Computed values

Calculations on CaCu₂O₄ [Ccce] with r²SCAN yield a mean surface energy of the equilibrium shape of 0.58 J/m², a share of the equilibrium shape on its main form of face of 78 %, a flatness of the equilibrium shape of 1.57, an elongation of the equilibrium shape of 1.63 and a formation energy of a 5 nm particle of -1.348 eV per atom.